First-principles data

We ran DFT-HSE06 on the (110) surface of Ti3Rh2Pd (space group P4/mmm) (4.1 Å film) and found that its workfunction is 4.1 eV.